Calculated properties

With DFT (PBEsol), we obtain for K2TaNbO6 [R3m] (2 + 2 superlattice) (remark: doubtful) a reciprocal of the direction-averaged inverse hole effective mass of 1.460 m₀. Calculations on BaSrZn2Si2 [P4mm] with r2SCAN meta-GGA yield a mean atomic volume of 24.5 Å^3/atom. Calculations on ordered Rb0.5K0.5O [Aem2] (1 + 1 superlattice) with r2SCAN meta-GGA yield an E_f of -1.19 eV/atom. Calculations on LiLa2AuO2Te2 [P-4m2] with r2SCAN meta-GGA yield a mean atomic volume of 21.7 Å^3/atom. Calculations on Hf2TaNbSi2 [Pma2] (1 + 1 superlattice) with r2SCAN+SOC yield a computed band gap of 0.00 eV. Calculations on Fe2InS2 [I4/mmm] with DFT (PBEsol) yield a mean atomic volume of 16.4 Å^3/atom. Calculations on Pd2AlSn [Pmc21] (1 + 1 superlattice) with MACE-MPA-0 (machine-learned potential) yield an E_f of -0.61 eV/atom. Calculations on TaVMo2Mn2Ge2 [P-4m2] (1 + 1 superlattice) with TM (remark: doubtful) yield a DOS within ~0.4 eV of EF of 0.639 states/eV per atom, a spin polarization near the Fermi level of -59.69 % and a largest on-site spin moment of 1.786 μ_B.